First-principles data

Task: estimate the B2GP-PLYP-D3(BJ)//ωB97X-D3(BJ) result for gaseous Ni(NH2)2 (name: diamidonickel) (remark: not checked against measurements; spin-contaminated; a structure keeps a stray imaginary mode).
Answer: adiabatic electron affinity 1.05 eV and anion vertical detachment energy 1.05 eV

Task: estimate the RPBE ΔSCF on r2SCAN+rVV10 geometries result for an F atom (in F4W; bonded to W; one of 2 alike) of the adsorbed product of the step WF5* → WF4* + F* (earlier: WF6 dissociates at its bond to F) on pristine ruthenium (0001) substrate (surface coverage 0.99 nm⁻²) (remark: not checked against measurements; the product may have lower forms).
Answer: core-level F 1s binding-energy shift (relative to F bonded to W in gaseous WF6, after adding the adsorbate-free surface's work function) -3.61 eV

Q: What does HSE06 ΔSCF on r2SCAN+rVV10 geometries give for a C atom (bonded to O and 2 C) of intact adsorbed hexafluoroacetylacetone (enol) on a-InGaZnO4 (6.9 OH/nm²) (surface coverage 0.86 nm⁻²) (remark: not checked against measurements; one small patch, and a learned potential made the glass; the surface is metastable, as it has a lower form; at best metastable, as a reacted form is lower; a bond of the surface opens)?
A: The core-level C 1s binding-energy shift (relative to C bonded to O and 2 C in gaseous Hhfac, 1.31, 1.36 and 1.52 Å from its heavy neighbours) is -2.69 eV.

Task: estimate the r²SCAN result for Cl substituting for Co at the coincidence interface of B20 CoSi(001) with Ta-terminated WC-type TaN(0001) (one solute atom per 1.54 nm², matched at 8:21 surface cells, rotated by 0°, TaN strained by -0.5% and -1.5%) (remark: not checked against measurements; an idealized interface, with no sites tried inside the TaN; the host has moments that may be an artifact; the interface was relaxed in a higher electronic state; the conductor would break within itself first).
Answer: free-surface segregation energy from a substitutional site in bulk CoSi (negative if bound) (solute on the TaN fracture surface) -9.37 eV

Q: What does r2SCAN+rVV10 give for the reaction Ru(tmm)(CO)3 → Ru(tmm)(CO)2* + CO (Ru(tmm)(CO)3 = tricarbonyl(trimethylenemethane)ruthenium) on amorphous Si3N4 with 4.3 NH2 and 4.3 NH per 100 Å² of surface (1.16 nm² surface unit cell) (remark: this method missed its lab check on barriers; its edge-sharing tetrahedra may be unusually reactive; one patch of a glass that a learned potential made; the slab has a lower form)?
A: The activation barrier (from the adsorbed state) is 1.60 eV and the transition-state energy (relative to the separated reactants) is 0.92 eV.

Q: What does PBEsol ΔSCF on r2SCAN+rVV10 geometries give for a surface Hf atom (bonded to 6 O, and to C of the adsorbate; 3.2 Å below the adsorbate-free surface's top heavy atom) beside intact adsorbed 1,3-dimethylimidazol-2-ylidene on a-HfO2 (6.7 OH/nm²) (surface coverage 0.84 nm⁻²) (remark: its lab check passed, but had no case like this; one small patch, and a learned potential made the glass; less sure for a transition metal in a compound)?
A: The core-level Hf 4f7/2 binding-energy shift (relative to the substrate's own line) is 0.11 eV.

Task: estimate the rev-vdW-DF2 result for CHCHCHCC* on the Mo/N-terminated β-Mo2N(001) surface.
Answer: net Bader charge on the adsorbate -1.81 e, work function change on adsorption (one adsorbate per 1.08 nm²) 0.06 eV and highest harmonic wavenumber of the adsorbate 3004 cm-1

Q: What does r²SCAN give for a Mn_Hf center in cubic HfN (hafnium nitride) in Fm-3m, No. 225 (rich conditions defined by equilibrium with the elemental solids or by vacancy formation energies falling to zero, other intermetallic or compound phases disregarded) (remark: not checked against measurements)?
A: The solution energy (Hf-rich, Mn from bulk Mn) is 1.53 eV and the solution energy (N-rich, Mn from bulk Mn) is 0.65 eV.

Task: estimate the PBE0-D3(BJ)//ωB97X-D3(BJ) result for the gas-phase dissociative electron attachment e⁻ + PdMe2 → PdMe⁻ + CH3 (remark: not checked against measurements).
Answer: thermochemical threshold energy at 0 K 1.07 eV

Task: estimate the ωB97M-V//ωB97X-D3(BJ) result for gaseous Mo(CO)(PMe3) (name: carbonyl(trimethylphosphine)molybdenum).
Answer: change in the cation's energy on relaxing from the neutral's geometry -0.59 eV

Task: estimate the rev-vdW-DF2 result for the band of the antisymmetric Hf-Cl stretch of Cl bonded to Hf (2 modes per cell) at the reacting site after the step Si-H* + HfCl4 → Si-HfCl3* + HCl on H–Si(111) (one Si–H bond per surface Si) (1.2 nm² supercell) (remark: not checked against measurements; the product may have lower forms).
Answer: infrared intensity (per cell, field normal to the surface) 0.0 km/mol

Q: What does scalar-relativistic r2SCAN give for a free pair of neutral iron and cesium atoms (lowest electronic state found, positive when Cs carries the partial positive charge)?
A: The dipole moment (1.3 Å apart) is -0.50 D, the dipole moment (1.4 Å apart) is -0.42 D, the dipole moment (1.5 Å apart) is -0.19 D, the dipole moment (1.6 Å apart) is 0.22 D, the dipole moment (1.8 Å apart) is 1.80 D and the dipole moment (2 Å apart) is 5.56 D.

Q: What does rev-vdW-DF2 give for the decomposition of surface-bound SiSiSi to surface-bound Si2 and silicon adatom on Ir(211) (remark: not checked against measurements; an adsorbate's atoms are at most weakly bonded to each other)?
A: The reaction energy (each species adsorbed separately) is 0.50 eV.

Q: What does r2SCAN+rVV10 give for HfCp(NMe2)3 adsorbed on bare Rh(111) (coverage 1.01 per nm², intact) (remark: this method missed its lab check)?
A: The adsorption energy (negative if bound) is -3.53 eV.

Q: What does ωB97M-V//ωB97X-D3(BJ) give for the gas-phase dissociation Mo(CO)5(OH2)⁺ → Mo(CO)4(OH2)⁺ + CO (remark: not checked against measurements; far from the other functionals)?
A: The dissociation energy at 0 K is 1.32 eV.

Task: estimate the r²SCAN result for wurtzite Al0.75Sc0.25N co-doped with Zn on 8.33% of cation sites and O on 8.33% of anion sites (zero pressure, single Al32Sc12Zn4N44O4 SQS realization, uniform (no nucleation or domain walls) switching through the layered hexagonal structure) (remark: not checked against measurements).
Answer: switching barrier 143.9 meV per formula unit and energy of the reversed state relative to the start, with the dopants left in place 24.4 meV per formula unit

Q: What does DD-RSH-CAM give for a Zr_Al center in AlAs (aluminum arsenide) (remark: this method missed its lab check on levels)?
A: The zero phonon line (hole capture at charge 0) is 1.60 eV, the relaxation energy (hole capture at charge 0) is 0.13 eV, the mean phonon energy (hole capture at charge 0) is 43 meV, the lower bound on the Huang Rhys factor (hole capture at charge 0) is 3.0, the classical barrier to nonradiative capture (hole capture at charge 0) is 4.14 eV and the emission peak if radiative (hole capture at charge 0) is 1.47 eV.

Q: What does LAK on r2SCAN geometries give for an O atom (bonded to 2 In and 2 Zn; 2.70 Å from the defect) at an O vacancy holding one H (charge +1; as H on metal; the missing O was bonded to 2 In and 2 Zn; nearest metals Zn at 1.9 Å, In at 2.0 Å, In at 2.2 Å, Zn at 2.4 Å and Zn at 3.0 Å) in amorphous In-Ga-Zn-O (In:Ga:Zn = 5:1:6) (remark: such values missed their lab check; a learned potential made the glass; the sign means little, as η is near 1)?
A: The quadrupole coupling C_Q of ¹⁷O is 1.69 MHz.

Task: estimate the PBEsol ΔSCF on r2SCAN+rVV10 geometries result for a Br atom (bonded to 2 Zn of the surface; accepting an H bond from O) of reacted HBr (split into Br (on Zn) and H (on O)) on hydroxylated wurtzite ZnO(0001), with 5.6 bridging OH per nm² (coverage 0.92 per nm²) (remark: not checked against measurements; the slab has an unscreened polarization field; other products may be lower).
Answer: core-level Br 3d5/2 binding-energy shift (relative to Br bonded to H in gaseous HBr) -5.01 eV

Q: What does r²SCAN give for an O atom (bonded to 2 Ga and 1 Zn; 3.41 Å from the defect) at an O vacancy holding one H (charge -1; as H on metal; the missing O was bonded to 1 In, 1 Ga and 1 Zn; nearest metals Ga at 2.1 Å, Zn at 2.3 Å, Zn at 3.1 Å, In at 3.4 Å and Zn at 3.5 Å) in amorphous In-Ga-Zn-O (In:Ga:Zn = 1:3:6) (remark: not checked against measurements; a learned potential made the glass; it may ionize in a larger cell; metals trap two of the electrons, and in HSE06 such forms are almost never as stable as charge +1; without the cell's charged background, about 0.2 eV higher per unit of positive charge; with the core hole its sign may differ)?
A: The initial-state O 1s binding-energy shift (relative to its element's mean in the defect-free film) is -0.23 eV and the initial-state O 1s binding-energy shift (relative to the same atom without the defect) is 0.00 eV.

Task: estimate the r2SCAN + a Boltzmann size-effect model result for orthorhombic Ti3B4 (titanium boride) in Immm, No. 71 ((111) single crystal, in-plane transport perpendicular to [1-10], fully diffuse surface scattering (p = 0)) (remark: not checked against measurements; its bulk resistivity comes from a calculation that missed its lab check).
Answer: thin-film resistivity at 295 K (5 nm thick) 43.8 μΩ cm, thin-film resistivity at 295 K (10 nm thick) 31.8 μΩ cm and thin-film resistivity at 295 K (20 nm thick) 25.3 μΩ cm

Task: estimate the ωB97M-V//ωB97X-D3(BJ) result for the gas-phase dissociation Mo(iPr)F5⁻ → MoF5⁻ + iPr (remark: not checked against measurements).
Answer: dissociation energy at 0 K 1.12 eV

Task: estimate the HSE06-D3(BJ)//r2SCAN+rVV10 result for the etch step (*O)SiCl3 + HF(g) → *OH + SiCl3F(g) (HF breaking the last Si-O back bond; once the site has reacted with 2 HCl) on a-SiO2 (4.1 OH/nm²) (Si site with initial bond lengths Si-O 1.61 Å and Si-Cl 2.01, 2.03, 2.04 Å, breaking the 1.61 Å bond, 1.45 nm² cell) (remark: one patch of a glass that a learned potential made; one site of one small amorphous model; the surface is metastable, as it has a lower form).
Answer: calculated gap of the thin slab with its surface states (before the step) 7.50 eV, highest occupied level of the slab (before the step, relative to vacuum) -9.00 eV, lowest unoccupied level of the slab (before the step, relative to vacuum) -1.50 eV, calculated gap of the thin slab with its surface states (after the step, with any gaseous product gone) 7.32 eV, highest occupied level of the slab (after the step, with any gaseous product gone, relative to vacuum) -8.92 eV and lowest unoccupied level of the slab (after the step, with any gaseous product gone, relative to vacuum) -1.60 eV

Task: estimate the r2SCAN+rVV10 result for an initially clean α-Al2O3(0001) slab in which 0.7 oxygen atoms per nm² have each been exchanged for 2 Br (surface unit cell of 1.37 nm²) (remark: from a provisional projection).
Answer: mean Br-Al ICOHP (added Br bonded to 1 Al) -7.23 eV and mean Br-Al bond order ICOBI (added Br bonded to 1 Al) 0.95